Simulation summary

aqueous cleavage of the Ge-O bond of GeH(GeH3)2-OH (a cluster model of germanium) by water, in neat water with 3 additional explicit waters, associative route / ωB97M-V/SMD//B3LYP-D4 (remark: this method missed its lab check) / gas-phase electronic contribution to the activation free energy at 25 °C: 83.9 kJ mol⁻¹ / continuum solvation correction ΔΔG_solv to the free-energy barrier at 25 °C: -24.8 kJ mol⁻¹ / zero-point energy contribution to the Gibbs free energy of activation at 25 °C: -1.3 kJ mol⁻¹ / thermal enthalpy correction to ΔG‡ (excluding ZPE) at 25 °C: 0.7 kJ mol⁻¹ / contribution of the entropy of activation to ΔG‡ at 25 °C (−TΔS‡): 42.8 kJ mol⁻¹
InMe3 adsorbed on GaAs(110), with one OH on each top Ga and one H on each top As, molecular adsorption, coverage 0.74 nm⁻² / RPBE-D3//r2SCAN+rVV10 (remark: not checked against measurements; the surface is metastable, as it has a lower form; at best metastable, as a reacted form is lower in r2SCAN+rVV10) / adsorption energy, defined as E(adsorbate/surface) − E(surface) − E(free adsorbate): -0.89 eV
Si3H8 adsorbed on Si-terminated IrSi(011) (axes b < a < c) precovered with 2.5 CH2CHCH2 per nm², in-plane cell area 1.57 nm² / RPBE//rev-vdW-DF2 (remark: the same calculation in rev-vdW-DF2 missed its lab check on clean surfaces; it may split as it lands) / energy of adsorption (negative = exothermic): 0.34 eV
α-gallium oxide, Li dopant on a Ga site (Li_Ga) / hybrid DFT (HSE06) / shortest Li–O bond length, q = +3: 1.78 Å / off-center distance of the Li dopant, charge state +3: 0.59 Å / shortest Li–O bond length, q = 0: 1.87 Å / off-center distance of the Li dopant, charge state 0: 0.30 Å / shortest Li–O bond length, q = -2: 1.97 Å / off-center distance of the Li dopant, charge state -2: 0.09 Å
amorphous In-Zn oxide (In:Zn = 2:1), In atom (bonded to 5 O; 3.59 Å from the defect) at an O vacancy (charge +2; the missing O was bonded to 3 In and 1 Zn; nearest metals In at 2.3 Å, In at 2.5 Å, In at 2.6 Å, In at 2.8 Å and Zn at 2.9 Å) / DFT (r2SCAN) (remark: not checked against measurements; a learned potential made the glass; includes a lasting rearrangement of the glass; without the cell's charged background, about 0.2 eV higher per unit of positive charge; with the core hole its sign may differ) / In 1s binding energy shift in the initial-state approximation, relative to the In mean in the pristine film: -0.02 eV / In 1s binding energy shift without final-state effects, relative to the same atom in the absence of the defect: -0.03 eV
bare a-Al2O3, surface Al atom (bonded to 4 O; 2.4 Å below the adsorbate-free surface's top heavy atom) beside intact adsorbed ZnEt2, surface coverage 0.90 nm⁻² / r2SCAN+rVV10 (remark: one small patch, and a learned potential made the glass; at best metastable, as a reacted form is lower; a bond of the surface opens) / shortest Al–O bond length: 1.74 Å / longest Al-O bond distance: 1.79 Å
6-atom Pd cluster on the bare, p(2×2)-reconstructed Si(100) surface with buckled dimers, lowest-energy structure found, unreacted with the surface / HSE06+D3(BJ)//r2SCAN+rVV10 (remark: the same calculation in r2SCAN+rVV10 missed its lab check; an atom lies within the surface; a larger cell may hold a lower, longer shape; rests on an intact structure that is metastable against reacting with the surface; the flat form isn't level) / per-atom atomisation energy of the adsorbed cluster into gas-phase atoms, leaving the clean slab: 3.93 eV / fragmentation energy into adsorbed clusters of 4 and 2 atoms: 0.18 eV
second transition state in the aqueous oxidation of the Si-H bond of Si(OH)3-H by peracetic acid with HF, 3 further explicit waters, etchant at 1 mol/L, its parts already together, multistep oxidation; at this point: H-O forms, Si-H breaks and O-O breaks / ωB97M-V/SMD//B3LYP-D4 / Wiberg bond index of the Si–H bond to the leaving group: 0.55 / q_IAO(central Si): 1.72 e / net atomic charge of the leaving H from IAO population analysis: -0.19 e
SiH2Cl adsorbate on Ni/Si-terminated NiSi(111) with a preadsorbed iPr-dad density of 0.6 nm⁻², 1.54 nm² cell, iPr-dad: 1,4-diisopropyl-1,4-diazabutadiene / rev-vdW-DF2 / net Bader charge of the adsorbate: -0.19 e / ΔΦ_ads: 0.21 eV / highest harmonic vibrational frequency of the adsorbate: 2131 cm-1
electron-induced ion-pair dissociation of gaseous Rh(SiH3)(CO)3 into CO⁺ and Rh(SiH3)(CO)2⁻ / CCSD(T)//ωB97X-D3(BJ) (remark: not checked against measurements) / reaction threshold energy from thermochemistry at 0 K: 13.71 eV
Sb on Ta's site in amorphous Ta50C25N25, mean over sites / DFT (r2SCAN) (remark: a learned potential made the glass) / QTAIM charge of Sb: 0.18 e / QTAIM atomic volume of Sb: 20.0 Å^3 / magnetic moment of the antimony atom, m(Sb): 0 Bohr magnetons / nearest-neighbour distance from Sb: 2.27 Å
reactant complex of the gas-phase ligand exchange Cu(P(CH3)3)(acac) + SiH3N(CH3)2 → Cu(N(CH3)2)(P(CH3)3) + SiH3OC(CH3)(CHC(CH3)(O)), singlet; acac: acetylacetonate / r2SCAN-D4//ωB97X-D3(BJ) (remark: not checked against measurements) / enthalpy relative to the separated reactants at 298 K: -45.8 kJ mol⁻¹
CoCl2···HI precursor complex on the gas-phase oxidative-addition pathway to CoHCl2I, quartet state / ωB97M-V//ωB97X-D3(BJ) (remark: not checked against measurements) / enthalpy relative to the separated reactants at 298 K: -35.8 kJ mol⁻¹
wurtzite aluminum nitride (P63mc), Li–C complex (Li_Al–C_N), charge -1, atom: C with 3 Al at 1.93 Å and 1 Li at 2.49 Å, part of the defect / PBEsol ΔSCF on r2SCAN geometries (remark: such values missed their lab check; less sure, as charge may have moved towards the hole) / C 1s core-level binding energy shift relative to substitutional C on the N site in charge state -1: 1.92 eV
a-GeSe, reaction Ge-Se + H2 → Ge-H + H-Se of one molecule with one Ge-Se bond, attack on Ge bonded to 2 Se and 2 Ge, at one 2.48 Å bond chosen for a low-energy TS, the leaving Se linking 2 Ge at 86° / transition-state theory on r2SCAN+rVV10 (remark: not checked against measurements; a learned potential made the glass; no tunnelling or back reaction) / log10(A/s⁻¹) at 25 °C (ZPE term included in A): 12.4 / intrinsic rate constant at 400 °C with the molecule in place at the bond (log10 of the value in s⁻¹): 5.3 / log₁₀ k_eff (effective rate per bond in s⁻¹, equilibrium with 1 bar gas, 400 °C): -0.4 / log10(A/s⁻¹) at 400 °C (ZPE term included in A): 12.1 / intrinsic rate constant at 900 °C with the molecule in place at the bond (log10 of the value in s⁻¹): 8.1 / log₁₀ k_eff (effective rate per bond in s⁻¹, equilibrium with 1 bar gas, 900 °C): 2.8
titanium disilicide (Fddd), Sc dopant on a Si site (Sc_Si), Δμ_i ≤ 0 and vacancy E_f ≥ 0 as the only bounds on the rich limits, no limits from other compounds / RPBE on r2SCAN geometries (remark: not checked against measurements) / dissolution energy of Sc from bulk Sc (Ti-rich): 0.37 eV / dissolution energy of Sc from bulk Sc (Si-rich): 1.14 eV
tetragonal P4mm BaTiO3(001) ferroelectric capacitor with Pt(001) electrodes under short-circuit boundary conditions, 17 cation planes thick, ending in TiO2, fcc Pt strained to fit the film, abrupt single-domain model, with Hf in place of all the outermost cations at its top interface, polarized toward the top interface, reached by spontaneous reversal from the opposite polarity, planes counted from the interface that the polarization points away from / r2SCAN+rVV10 (remark: not checked against measurements) / layer-resolved density of states at E_F for cation layer 13: 0.00045 per eV per cation / layer-resolved density of states at E_F for cation layer 14: 0.00015 per eV per cation / layer-resolved density of states at E_F for cation layer 15: 0.011 per eV per cation / layer-resolved density of states at E_F for cation layer 16: 0.013 per eV per cation / layer-resolved density of states at E_F for cation layer 17: 0.074 per eV per cation
a 5-atom Nb cluster on bare tetragonal W2N(001), of the β-Mo2N type, lowest form found, unreacted with the surface / DFT-PBEsol (remark: the same calculation in r2SCAN+rVV10 missed its lab check; rests on an intact structure that is metastable against reacting with the surface; the surface is metastable, as it has a lower form) / energy gain per atom on clustering of isolated adatoms (positive if clustering is favourable): 0.72 eV / energy to remove one atom from the cluster as an isolated adatom: 0.82 eV / E_form per atom (vs. bulk metal): 0.57 eV / fragmentation energy into adsorbed clusters of 3 and 2 atoms: 1.71 eV
a-InGaZnO (In:Ga:Zn = 1:3:6), Zn atom (bonded to 4 O; 3.86 Å from the defect) at an O vacancy with one H 3.6 Å away (charge -1; as H on metal; the missing O was bonded to 4 Zn; the metals nearest to the vacant site are Zn at 1.6 Å, In at 1.6 Å, Zn at 1.9 Å, Zn at 3.3 Å and Zn at 3.5 Å) / DFT (r2SCAN) (remark: not checked against measurements; a learned potential made the glass; metals trap two of the electrons, and in HSE06 such forms are almost never as stable as charge +1; without the cell's charged background, about 0.2 eV higher per unit of positive charge; with the core hole its sign may differ) / Zn 1s binding energy shift in the initial-state approximation, relative to the Zn mean in the pristine film: 0.04 eV / Zn 1s binding energy shift without final-state effects, relative to the same atom in the absence of the defect: -0.03 eV
Nb4N3 (I4/mmm), K migration by the vacancy mechanism, on Nb's site, paired with a vacancy of Nb, rich limits set by the pure elements or spontaneous vacancies, ignoring other compounds / DFT (r2SCAN) (remark: this method missed its lab check; diffusion in real samples may be far faster) / Nb-rich activation energy for diffusion via equilibrium vacancies: 5.15 eV / N-rich activation energy for diffusion via equilibrium vacancies: 3.52 eV
4H-silicon carbide, Hg dopant on a Si site (Hg_Si), 4H polytype, charge -1, spin 1/2, on the hexagonal site of Si, about C1 symmetry, nucleus: Hg with 4 C at 2.15 to 2.22 Å, part of the defect, 2.22 Å from the atom with the most spin / hybrid DFT (HSE06) (remark: the isotropic part lacks core polarization) / Fermi contact hyperfine coupling of ¹⁹⁹Hg: -884 MHz / anisotropic ¹⁹⁹Hg hyperfine constant b (A∥ = a + 2b): 180 MHz
Ta(110) (clean surface), Si atom (in H3NSi3; bonded to H and N, and to 2 Ta of the surface) of reacted trisilylamine (split into H3NSi3 (on Ta) and 6 × H (on Ta)), surface coverage 0.81 nm⁻² / r2SCAN ΔSCF on r2SCAN+rVV10 geometries (remark: its lab check passed, but had no case like this; other products may be lower) / Si 2p3/2 core-level binding energy relative to E_F (calibrated against one experimental peak): 99.44 eV
interstitial Re in amorphous Zr41Si11N48, geometry-optimized from the largest cavities, site average / DFT (r2SCAN) (remark: this method missed its lab check; a learned potential made the glass; some hops don't start from their lowest state; single hops understate the barrier to diffusion) / lowest barrier for a single hop: 1.31 eV / E_sol at the TS of the minimum-barrier hop (vs. bulk Re): 3.04 eV
H2 adsorbed on the Rh(211) surface with 2.2 preadsorbed acetylacetonate ligands per nm², 1.78 nm² cell, acac: acetylacetonate / r2SCAN+rVV10//rev-vdW-DF2 (remark: the same calculation in rev-vdW-DF2 missed its lab check on clean surfaces; it may split as it lands; the slab's lower magnetic state isn't used; the clean surface's cell may differ in width) / change in adsorbate binding energy from the clean surface (positive = weakened, negative = strengthened): 0.44 eV